DFT results

crystal	symmetry	system	theory	remark	result
ordinary oxygen site in the vicinity of the interface of amorphous HfO₂ on amorphous InGaZn₄O₇	-	1.8 Å into the amorphous HfO2 from interface 2, total charge +1, reaction: O-H → H on another O, sought towards the channel's middle	r2SCAN	one path at one site in one model; only H's modes are counted; not checked against measurements	zero-point vibrational energy (ZPVE) correction to the forward barrier height, with H -0.142 eV; ZPE(TS) − ZPE(initial state), D isotope -0.100 eV; zero-point energy correction to the reverse barrier for hydrogen -0.145 eV; ZPE(transition state) − ZPE(final state) for deuterium -0.103 eV; ZPE correction to the reaction energy (H) 0.003 eV; reaction ZPE change, products minus reactants, with D 0.002 eV
gas-phase dissociative electron attachment e⁻ + Si(iPr)F2 → SiF2⁻ + iPr	-	-	PBE0-D3(BJ)//ωB97X-D3(BJ)	not checked against measurements	thermodynamic threshold energy at 0 K 1.12 eV
amorphous indium gallium zinc oxide with an atomic ratio of In:Ga:Zn = 1:3:2	-	O atom (bonded to 1 In, 2 Ga and 1 Zn; 2.91 Å from the defect) at interstitial H (charge -1; as H on metal; nearest metals Ga at 1.6 Å, Ga at 2.4 Å, Zn at 2.4 Å, Ga at 2.8 Å and Zn at 2.9 Å)	r2SCAN	such values missed their lab check; a learned potential made the glass; usually not the lowest form at this charge; includes a lasting rearrangement of the glass	¹⁷O NMR quadrupolar coupling parameter C_Q 3.10 MHz; quadrupole asymmetry parameter η 0.45
first intermediate in the aqueous cleavage of the Ge-N bond of Ge(OH)3-NH2 (a cluster model of the oxidised surface of a nitride of Ge) by OH⁻	-	3 further explicit waters, etchant at 1 mol/L, associative path; at this point: adduct	B3LYP-D4/C-PCM	-	length of the Ge–N bond to the leaving group 1.862 Å
free pair of neutral sodium and chromium atoms	-	lowest electronic state found, relative to the separated-atom limit	scalar-relativistic ωB97M-V	not checked against measurements	pair potential V(r) at r = 1.6 Å 4.750 eV; pair potential V(r) at r = 1.8 Å 2.053 eV; pair potential V(r) at r = 2 Å 0.637 eV; pair potential V(r) at r = 2.2 Å -0.156 eV; pair potential V(r) at r = 2.4 Å -0.589 eV; pair potential V(r) at r = 2.6 Å -0.792 eV
beta-Si3N4	P63/m	Al on Si's site next to interstitial O, charge +1, spin 1, about C1 symmetry, nucleus: Si with 4 N at 1.72 to 1.74 Å, 3.49 Å from the atom with the most spin	HSE06	the isotropic part lacks core polarization	²⁹Si A-tensor principal component of least magnitude 10.3 MHz; intermediate-magnitude principal value of the ²⁹Si hyperfine tensor 10.7 MHz; silicon-29 hyperfine interaction along the principal axis of strongest coupling 11.1 MHz
a-MoO₃ with 4.1 OH/nm² (Mo native oxide model)	-	reaction O-H* + HfCp2Cl2 → O-Hf(C5H5)2Cl* + HCl (HfCp2Cl2 = dichlorobis(cyclopentadienyl)hafnium), slab cell with a surface area of 1.46 nm²	r²SCAN+rVV10	not checked against measurements; one patch of a glass that a learned potential made	E(separated products) − E(separated reactants) -0.56 eV
gas-phase ion-pair formation e⁻ + SiF2(OMe) → SiF2⁻ + OCH3⁺ (rearranged) + e⁻	-	-	B2GP-PLYP-D3(BJ)//ωB97X-D3(BJ)	not checked against measurements	thermodynamic threshold energy at 0 K 9.82 eV
aqueous cleavage of the P-O bond of [P(O)(OH)2-OP(O)2(OH)]⁻ by water	-	3 further explicit waters, in pure water, an alternative to the lowest path found, dissociative path	PBE0-D3(BJ)/SMD//B3LYP-D4	this method missed its lab check; rough, as a constrained structure stands in for a saddle	maximum Gibbs energy rise from the reactants or any minimum to a later transition state at 25 °C 123.8 kJ mol⁻¹
Cl atom loss from gaseous AlClBr₂ to form AlBr₂	-	-	r²SCAN-D4//ωB97X-D3(BJ)	not checked against measurements	bond cleavage energy at 0 K 4.79 eV
GaN	-	point defect Mn_Ga, charge -1, spin 5/2, about C3v symmetry, nucleus: Mn with 4 N at 2.07 to 2.08 Å, part of the defect and with the most spin	PBEsol on HSE06 geometries	transition-metal guests' couplings missed their lab check; the orbital term is left out, and may be large	⁵⁵Mn Fermi contact parameter -86.0 MHz; ⁵⁵Mn dipolar HFC constant (A∥ − A_iso)/2 0.33 MHz
cubic Rh	Fm3̄m, No. 225	randomly located nitrogen interstitial defects (N_i), c = 2.9/100 per lattice site	PBEsol	-	g(E_F), electronic density of states per atom at the Fermi level 1.3 states/(eV atom)
electron-induced dipolar dissociation of gaseous WO₂(OH)₂ into O⁻ and WO(OH)₂⁺	-	-	PBE0-D3(BJ)//ωB97X-D3(BJ)	not checked against measurements	thermodynamic threshold energy at 0 K 13.40 eV
gaseous i-C3F7OCH3	-	name: heptafluoroisopropyl methyl ether	binary-encounter-Bethe (BEB) theory on Hartree-Fock orbitals with an ωB97M-V threshold	not checked against measurements	total electron-impact ionization cross section Q_ion(12 eV) 0.0129 Å²; total electron-impact ionization cross section Q_ion(15 eV) 0.214 Å²; total electron-impact ionization cross section Q_ion(20 eV) 1.15 Å²; total electron-impact ionization cross section Q_ion(30 eV) 5.09 Å²; total electron-impact ionization cross section Q_ion(50 eV) 10.2 Å²; total electron-impact ionization cross section Q_ion(70 eV) 12.6 Å²
cubic Dy₂O₃	Ia3̄, No. 206	point defect W_Dy, Wyckoff 8a site, 6-fold coordinated by O, mean neighbour distance 2.28 Å	r2SCAN	-	net atomic charge of W from Bader analysis, defect charge state +3 3.17 e; net atomic charge of W from Bader analysis, defect charge state +2 2.80 e; net atomic charge of W from Bader analysis, defect charge state +1 2.39 e; net atomic charge of W from Bader analysis, defect charge state 0 1.94 e; net atomic charge of W from Bader analysis, defect charge state -1 1.55 e
gas-phase dissociative ionization e⁻ + InMe(dmae) → InMe + dmae⁺ (rearranged) + 2 e⁻	-	dmae: 2-dimethylaminoethoxo	ωB97M-V//ωB97X-D3(BJ)	not checked against measurements	thermodynamic threshold energy at 0 K 7.22 eV